Simulation summary

Within r²SCAN, interstitial H (charge 0; as H on metal; nearest metals Zn at 1.7 Å, Zn at 1.7 Å, Ga at 2.5 Å, Zn at 2.9 Å and In at 3.4 Å) in amorphous indium gallium zinc oxide with an atomic ratio of In:Ga:Zn = 1:3:6 (remark: not checked against measurements; a learned potential made the glass; the structure isn't a minimum in HSE06; this form is never the stable one in HSE06) is found to have a standard deviation of the full EPR spectrum due to In, Ga and H hyperfine splittings of 13.3 mT, a standard deviation of the complete electron paramagnetic resonance line shape from hyperfine coupling to all indium, gallium and hydrogen nuclei but the single largest contributor of 2.5 mT and a spin-density participation ratio normalised to a cell of about 150 atoms of 0.061.
Within LAK on r²SCAN geometries, an O vacancy (charge +1; the missing O was bonded to 2 Ga and 1 Zn; nearest metals Zn at 1.8 Å, Ga at 1.8 Å, Ga at 2.8 Å, Ga at 3.7 Å and In at 3.9 Å) in low-density non-crystalline InGaZnO₄ (mass density 5.24 g/cm³) (remark: not checked against measurements; a learned potential made the glass; this form is never the stable one in HSE06) is found to have a standard deviation of the full EPR spectrum due to In, Ga and H hyperfine splittings of 87.5 mT, a standard deviation of the complete electron paramagnetic resonance line shape from hyperfine coupling to all indium, gallium and hydrogen nuclei but the single largest contributor of 15.0 mT and a spin-density participation ratio normalised to a cell of about 170 atoms of 0.034.